Simulation summary

formula & space group & method & volume-normalized absorption cross section of a small nanosphere in water (400–700 nm) [μm²/μm³] & volume-normalized absorption cross section of a small nanosphere in water (700–1350 nm) [μm²/μm³] \\
\hline
tetragonal Co1 Fe1 Ir1 & I4mm, no. 107 & r²SCAN & 12 & 4.5 \\